DFT results

| crystal | system | method | remark | average a-axis polar displacement of titanium atoms [Å] | mean Ti polar displacement ⟨ub⟩ [Å] | average polar shift of Ti in the c direction [Å] |
|---|---|---|---|---|---|---|
| perovskite BaTiO3 with 2 K for Ba and 1 O vacancy in 8 formula units | lowest arrangement found, stress-free, space group Cm, pseudocubic axes a ≤ b ≤ c | LDA | not checked against measurements; includes local shifts around the defects | 0.069 | 0.069 | 0.088 |
| perovskite SrTiO3 with 6 Ca for Sr and 6 Hf for Ti in 8 formula units | one quasi-random cell, stress-free, space group P1, pseudocubic axes a ≤ b ≤ c | LDA | not checked against measurements; the perovskite cell's tilts and polarity may come from its cation order; omits the quantum motion that keeps real SrTiO3 non-polar; includes local shifts around the defects | 0.040 | 0.032 | 0.115 |
| anatase TiO2 supercell of 16 formula units with 2 In and 1 W substituting for Ti | lowest arrangement found, stress-free, space group C2, the ideal anatase cell's axes a ≤ b | r2SCAN+rVV10 | not checked against measurements; includes local shifts around the defects | 0.009 | 0.009 | 0.000 |
| perovskite CaTiO3 with 1 Zn for Ti and 2 Ta for Ti in 8 formula units | lowest arrangement found, stress-free, space group P1, pseudocubic axes a ≤ b ≤ c | r2SCAN+rVV10 | not checked against measurements; includes local shifts around the defects | 0.019 | 0.010 | 0.045 |